DFT results

SevenNet-l3i5 (machine-learned potential) predicts that Ca5O4Se (C2/m) has a bulk modulus of 57 GPa. HSE06 hybrid DFT predicts that Pt4Cd3Al (I4/mmm) (remark: doubtful) has a bulk modulus of 163 GPa. PET-OMat-S (machine-learned potential) gives Mg3Cu3Bi4 (P-43m) a bulk modulus of 43 GPa. PET-OMat-S (machine-learned potential) gives PrFe2C2 (I4/mmm) a bulk modulus of 152 GPa.